Simulation summary

LAK on r²SCAN geometries gives an In atom (bonded to 6 O; 2.74 Å from the defect) at interstitial H (charge -1; as a hydroxyl; nearest metals In at 2.6 Å, Zn at 2.6 Å, Ga at 2.7 Å, In at 2.7 Å and In at 2.7 Å) in non-crystalline InGaZnO4 (remark: such values missed their lab check, which had only other elements; a learned potential made the glass; metals trap two of the electrons, and in HSE06 such forms are almost never as stable as charge +1) an indium-115 quadrupolar coupling C_Q of -191 MHz.